Simulation summary

## Si(100)(2×1) with 0.5 ML OH and 0.5 ML H paired on each dimer, with OH confined to one side of the row, Sn atom (bonded to 4 Cl, and to O of the surface) of intact adsorbed SnCl4, coverage 0.85 per nm²
r2SCAN on r2SCAN+rVV10 geometries results
remark: the surface is metastable, as it has a lower form; at best metastable, as a reacted form is lower
ground-state partial charge on Sn from Bader analysis: 2.11 e

## alpha-tin(II) oxide [P4/nmm, tetragonal], defect pair of N substituting for O and a vacant O site, charge +1
r2SCAN results
Sn Bader charge (one atom, 3.4 Å from the defect center): 1.25 e
O Bader charge (one atom, 3.7 Å from the defect center): -1.31 e
O Bader charge (one atom, 4.1 Å from the defect center): -1.31 e
O Bader charge (one atom, 4.8 Å from the defect center): -1.31 e
avg. Bader charge (2 O sites, 4.9 Å from defect center): -1.31 e
Sn Bader charge (one atom, 4.9 Å from the defect center): 1.31 e

## substitutional Sn on the Zr site in amorphous Zr$_{41}$Si$_{11}$N$_{48}$, mean over sites
r2SCAN results
remark: a learned potential made the glass
Bader charge of Sn: 1.19 e
QTAIM atomic volume of Sn: 17.6 Å3
magnetic moment of the tin atom, m(Sn): 0 μ_B
nearest-neighbor distance of Sn: 2.22 Å

## TiTaN$_2$ [I4$_1$/amd, tetragonal], vacancy-mediated Sn diffusion on the N sublattice, an ordered alloy
r2SCAN results
Bader charge of Sn in the lowest-energy configuration: -1.00 e
magnetic moment of Sn in the lowest-energy state: 0 μ_B
relaxation volume in the lowest-energy state: 19.3 Å3
shortest Sn–Ti interatomic distance in the most stable configuration: 2.37 Å
shortest Sn–Ta interatomic distance in the most stable configuration: 2.55 Å
shortest Sn–N interatomic distance in the most stable configuration: 2.88 Å

## zinc-blende InP [F-43m], Sn on In's site next to a vacancy of P, charge 0, atom: Sn with 3 P at 2.60 to 2.64 Å, part of the defect
r2SCAN results
remark: the vacancy's electrons may be shared out unevenly
ground-state q$_{Bader}$(Sn): 0.60 e

## Sn interstitial in a-LaAlO$_3$, charge 0, mean over cells' lowest sites
r2SCAN results
remark: a learned potential made the glass
Bader charge of Sn: 0.24 e
total magnetization: 0.0 μ_B

## an extra Sn atom in amorphous HfO2, charge +2, mean over cells
r2SCAN results
remark: a learned potential made the glass
q$_{Bader}$(Sn) at the migration saddle: 1.44 e
total spin magnetic moment at the top of the migration barrier: 0.0 μ_B
NN distance of Sn (migration transition state, TS): 2.09 Å
strain energy of the amorphous host at the migration saddle point: 5.36 eV

## IrSi [Pnma], Sn migration by the interstitial mechanism, axes b < a < c
r2SCAN results
Bader charge of Sn in the lowest-energy configuration: 0.96 e
magnetic moment of Sn in the lowest-energy state: 0 μ_B
relaxation volume in the lowest-energy state: 23.8 Å3
shortest Sn–Ir interatomic distance in the most stable configuration: 2.62 Å
shortest Sn–Si interatomic distance in the most stable configuration: 2.83 Å

## TaN [P-62m], Sn migration by the interstitial mechanism
r2SCAN results
Bader charge of Sn in the lowest-energy configuration: -0.63 e
magnetic moment of Sn in the lowest-energy state: 0 μ_B
relaxation volume in the lowest-energy state: 27.3 Å3
shortest Sn–Ta interatomic distance in the most stable configuration: 2.42 Å
shortest Sn–N interatomic distance in the most stable configuration: 2.82 Å

## bare Cu(111), Sn atom (bonded to 4 F) of intact adsorbed SnF4, coverage 1.14 per nm²
r2SCAN on r2SCAN+rVV10 geometries results
remark: partly dissociated, with a bond stretched by over 18%
ground-state partial charge on Sn from Bader analysis: 1.54 e
Bader charge of Sn with the core hole (hole charge included): 1.88 e
Bader electrons gained by the adsorbate upon core-hole creation (overestimates the charge transfer): 0.57